O dangling bond (backed by two Al) near the interface of amorphous Al$_{2}$O$_{3}$ on monolayer MoS$_{2}$, 1.3 Å into the amorphous Al2O3 from interface 1 by r2SCAN+rVV10 (remark: one site in one model; shallow levels aren't counted; the defect moves or rebonds away from this site; includes a wider rearrangement of the stack; its depth differs with its charge) → stable charge with the Fermi level at the VBM of monolayer MoS2 1 e, stable charge with the Fermi level at the CBM of monolayer MoS2 -1 e